| Compound | Symmetry | Method | Result |
|---|---|---|---|
| Sr2NbVO6 | C2/m | r²SCAN+U | electrons per atom (filled shells, Nb 4d) 2.6; band centre from the valence band top (filled shells, Nb 4d) -5.47 eV; electrons per atom (filled shells, V 3d) 3.1; band centre from the valence band top (filled shells, V 3d) -2.52 eV; electrons per atom (filled shells, O 2p) 5.1; band centre from the valence band top (filled shells, O 2p) -4.01 eV |
| Rb2LiYCl6 | Fm-3m | r²SCAN+rVV10 | electrons per atom (filled shells, Rb 4p) 6.0; band centre from the valence band top (filled shells, Rb 4p) -8.63 eV; electrons per atom (filled shells, Y 4d) 1.7; electrons per atom (filled shells, Cl 3p) 5.6; band centre from the valence band top (filled shells, Cl 3p) -1.21 eV |
| Ba6BiSe2At3 | C2/m | r²SCAN+rVV10 | electrons per atom (filled shells, Ba 5p) 5.9; band centre from the Fermi level (filled shells, Ba 5p) -15.01 eV; electrons per atom (filled shells, Bi 6s) 1.8; band centre from the Fermi level (filled shells, Bi 6s) -10.61 eV; electrons per atom (filled shells, Bi 6p) 5.0; band centre from the Fermi level (filled shells, Bi 6p) -2.11 eV |
| Sr2LaPt | P4/nmm | r²SCAN | electrons per atom (filled shells, La 5d) 2.1; band centre from the Fermi level (filled shells, La 5d) -2.70 eV; electrons per atom (filled shells, La 4f) 0.2; band centre from the Fermi level (filled shells, La 4f) -2.67 eV; electrons per atom (filled shells, Pt 5d) 9.0; band centre from the Fermi level (filled shells, Pt 5d) -3.58 eV |
| K2CeW3O12 | R-3m | r²SCAN | electrons per atom (filled shells, W 5d) 3.0; band centre from the valence band top (filled shells, W 5d) -4.27 eV; electrons per atom (filled shells, O 2p) 4.8; band centre from the valence band top (filled shells, O 2p) -2.31 eV |
| Ba3Co2RuO9 | Cm | r²SCAN+U | electrons per atom (filled shells, Ba 5p) 5.9; band centre from the valence band top (filled shells, Ba 5p) -11.05 eV; electrons per atom (filled shells, Co 3d) 7.0; band centre from the valence band top (filled shells, Co 3d) -3.17 eV; electrons per atom (filled shells, Ru 4d) 5.6; band centre from the valence band top (filled shells, Ru 4d) -4.14 eV |
| CaMgAuAl | Cmc2_1 | r²SCAN | electrons per atom (filled shells, Au 5d) 9.7; band centre from the Fermi level (filled shells, Au 5d) -5.39 eV; electrons per atom (filled shells, Al 3p) 3.2; band centre from the Fermi level (filled shells, Al 3p) -2.29 eV |
| α-LiUO2(AsO4) | P-1 | r²SCAN | electrons per atom (filled shells, As 4p) 1.1; band centre from the valence band top (filled shells, As 4p) -4.50 eV; electrons per atom (filled shells, O 2p) 4.7; band centre from the valence band top (filled shells, O 2p) -2.13 eV |
| (N2H6)(C2O2N8) | P-1 | r²SCAN+rVV10 | electrons per atom (filled shells, C 2p) 2.1; band centre from the valence band top (filled shells, C 2p) -5.53 eV; electrons per atom (filled shells, H 1s) 0.5; band centre from the valence band top (filled shells, H 1s) -8.10 eV; electrons per atom (filled shells, O 2p) 4.6; band centre from the valence band top (filled shells, O 2p) -3.19 eV |
| Mg5Pd4Zn4 | I4/m | r²SCAN | electrons per atom (filled shells, Pd 4d) 9.7; band centre from the Fermi level (filled shells, Pd 4d) -3.40 eV; electrons per atom (filled shells, Zn 3d) 10; band centre from the Fermi level (filled shells, Zn 3d) -7.61 eV |
| C12H15Cl2NO2S | Cc | r²SCAN+rVV10 | electrons per atom (filled shells, C 2p) 2.9; band centre from the valence band top (filled shells, C 2p) -4.24 eV; electrons per atom (filled shells, H 1s) 0.7; band centre from the valence band top (filled shells, H 1s) -4.60 eV; electrons per atom (filled shells, O 2p) 4.8; band centre from the valence band top (filled shells, O 2p) -3.21 eV |
| Rb3LiCd2H8 | P-3m1 | r²SCAN | electrons per atom (filled shells, Rb 4p) 6.0; band centre from the valence band top (filled shells, Rb 4p) -9.96 eV; electrons per atom (filled shells, Cd 4d) 10; band centre from the valence band top (filled shells, Cd 4d) -6.86 eV; electrons per atom (filled shells, H 1s) 1.6; band centre from the valence band top (filled shells, H 1s) -1.23 eV |
| TlCdF3 | R3c | r²SCAN | electrons per atom (filled shells, F 2p) 5.7; band centre from the valence band top (filled shells, F 2p) -2.22 eV |
| TlCu2O2(SeO4)2 | C2/m | r²SCAN | electrons per atom (filled shells, Tl 6s) 2.0; band centre from the Fermi level (filled shells, Tl 6s) -2.31 eV; electrons per atom (filled shells, Tl 6p) 0.4; band centre from the Fermi level (filled shells, Tl 6p) -3.24 eV; electrons per atom (filled shells, Cu 3d) 9.0; band centre from the Fermi level (filled shells, Cu 3d) -3.41 eV |
| La4IrCu | P2_1/m | r²SCAN | electrons per atom (filled shells, Cu 3d) 9.7; band centre from the Fermi level (filled shells, Cu 3d) -3.22 eV |
| LiBiZnF6 | P-31c | r²SCAN | electrons per atom (filled shells, F 2p) 5.7; band centre from the valence band top (filled shells, F 2p) -3.11 eV |